Computed values

intermetallic HfZr2Pt4Bi4 (I-42m), in the HfZr2Pt4Sb4 lattice by HSE06 hybrid DFT -> calculated lowest direct band-gap energy E_dir 1.461 eV
Sn3ZnS4 (tin zinc sulfide) (Pm-3m) by PET-OMat-S (machine-learned potential) (remark: without LO-TO splitting) -> highest optical phonon frequency at Γ 126 cm^-1
Zr7W6O30 (zirconium tungsten oxide) (P3), in the Ti7W6O30 lattice by r2SCAN meta-GGA (remark: doubtful: the result may have an error that comes from the set-up or the analysis) -> average first-shell bond length around the Zr site 2.055 Å
HfZrN2O (I4mm), on the lattice of HfTiN2O by HSE06 hybrid DFT -> average nearest-neighbor distance 1.942 Å, average first-shell bond length around the Zr site 1.877 Å
AsSb (P2_1/m) by RPA@r2SCAN -> enthalpy of formation 0.07 eV per atom
Ba2DySbO6 (Fm-3m) by DFT (PBEsol) -> maximum local spin moment 4.819 μB
Y2Cu2Te (yttrium copper telluride) (P-6m2) by DFT-LDA -> electronic density of states near the Fermi level (within about 0.2 eV) 0.619 states/eV per atom
V2NiAl2B2 (vanadium nickel aluminum boride) (Cmmm) by rMS-RPBEl -> electronic density of states near the Fermi level (within about 0.2 eV) 0.609 states/eV per atom
Ga2In4P5As (P3m1), +3% uniaxial strain parallel to [1-100] by GFN1-xTB (tight binding) -> total energy per atom referenced to zero strain 5.103 meV per atom, σ_uniaxial (tensile > 0) 2.216 GPa
MoRuIrO6 (P3m1) by optPBE-vdW -> electronic density of states near the Fermi level (within about 0.4 eV) 0.325 states/eV per atom, spin polarization near EF -12.60 %, maximum local spin moment 1.648 μB
Fe6Ga2N (P4/mmm), +1.6% biaxial strain in the (001) plane by r2SCAN meta-GGA (remark: doubtful) -> total energy per atom referenced to zero strain 4.443 meV per atom, mean in-plane stress σ∥ (positive = tensile) 3.238 GPa
intermetallic BaSr2Cu4 (Immm) by HISS -> calculated energy gap 0.00 eV
RuCoPbO6 (P312) by DFT (PBEsol) -> electronic density of states near the Fermi level (within about 0.2 eV) 0.421 states/eV per atom, spin polarization near EF 42.44 %, maximum local spin moment 0.637 μB
Zr2Mo3WO16 (zirconium molybdenum tungsten oxide) (P1), (001) biaxial strain, ε = +1% by PET-OMAD-S (machine-learned potential) -> total energy per atom referenced to zero strain 1.463 meV per atom, mean in-plane stress σ∥ (positive = tensile) 1.754 GPa
A15 PtNb3 by optB88-vdW -> electronic density of states near the Fermi level (within about 0.2 eV) 1.312 states/eV per atom
Fr2PtH4 (I4/mmm) by r2SCAN meta-GGA -> average electron effective mass 0.51 m₀